[DD-PBE0] Si self-diffusion along the Σ11 (113)[1-10] symmetric tilt grain boundary in diamond-cubic Si, charge state of the defect: 0 (remark: not checked against measurements): silicon self-interstitial migration barrier, [1-10] direction = 0.37 eV, silicon self-interstitial migration barrier, [33-2] direction = 0.42 eV